Simulation summary

Within PBE, substitutional nitrogen on the carbon site in ordered Sn0.25Si0.75C in P-43m (substituted fraction x = 1/16) is found to have a substitution energy of -0.04 eV.
Within SevenNet-l3i5 (machine-learned potential), substitutional zirconium on the titanium site in titanium niobium silicide TiNbSi4 in F222 (substituted fraction x = 1/6) is found to have a substitution energy of 0.04 eV.
Within PBE, substitutional selenium on the arsenic site in icosahedral boron arsenide (B6As) (substituted fraction x = 1/4) (remark: doubtful: it includes the strain energy of another functional's geometry) is found to have a substitution energy of 1.51 eV.
Cl substituting for C in Hf2TiCN2 in P3m1 (1 in 4) was studied in vdW-DF2 (remark: doubtful: it includes the strain energy of another functional's geometry), where its substitution energy equals 2.04 eV.
Within PBE, P substituting for O (3-fold site) in InGaO3 in P63/mmc (1 in 18) is found to have a substitution energy of 5.51 eV.
Within vdW-DF-cx, substitutional aluminum on the silicon site (site 1 of 8) in ordered Ge0.2Si0.8 in Cm (substituted fraction x = 1/24) (remark: doubtful: it includes the strain energy of another functional's geometry) is found to have a substitution energy of 0.69 eV.
Within r²SCAN, substitutional indium on the gold site in strontium gold silicide SrAuSi3 in I4mm (substituted fraction x = 1/5) (remark: doubtful: it includes the strain energy of another functional's geometry) is found to have a substitution energy of 1.58 eV.
Within PBEsol+D3(BJ), substitutional carbon on the nitrogen site (site 3 of 4) in Ge2SiN4 in P21/m (substituted fraction x = 1/16) (remark: doubtful: it includes the strain energy of another functional's geometry) is found to have a substitution energy of 3.58 eV.
Substitutional sulfur on the nitrogen site (site 2 of 4) in alpha-Si3N4 (substituted fraction x = 1/16) was studied in SevenNet-l3i5 (machine-learned potential), where its substitution energy equals 4.09 eV.
Substitutional zirconium on the hafnium site (next to 2 C and 4 N) in Hf2TiC2N in I4mm (substituted fraction x = 1/10) was studied in PBEsol, where its substitution energy equals 0.14 eV.
Within PBEsol, substitutional cadmium on the indium site in Ga4In2P3Sb3 in Pmm2 (substituted fraction x = 1/4) is found to have a substitution energy of 0.15 eV.
Within optB86b-vdW, substitutional cadmium on the zinc site in B2 ZnMn (substituted fraction x = 1/16) (remark: doubtful: it includes the strain energy of another functional's geometry) is found to have a substitution energy of 0.78 eV.